P2S3 [Pnma] by PET-OMat-S+D3(BJ) (machine-learned potential) => lowest Γ-point phonon frequency excluding acoustic modes (imaginary reported as negative) -59.12 cm-1